1. thermal ALD of Cu on Cu(111) from Cu(P(CH3)3)Cp, then O2, then NH3, doses: 10 Pa for 2 s then 100 Pa for 10 s then 100 Pa for 10 s, with 5 s purges: a mean-field microkinetic model on r2SCAN+rVV10//rev-vdW-DF2 (worse than guessing on published processes) (remark: this model missed its lab check; the precursor already loosens a ligand as it lands; the model has no sink for the precursor's carbon, so any that stays limits growth; saturation is unsure, as dense layers rebuild the surface; no growth of Cu, with solid C favoured; that may be false, as this functional puts deposition too far uphill; not yet steady; a gap in growth may be false, as a full layer can jam in the model) net number of Cu atoms deposited per unit area per cycle at 200 °C 0.023 atoms/nm², net number of Cu atoms deposited per unit area per cycle at 300 °C 0.036 atoms/nm²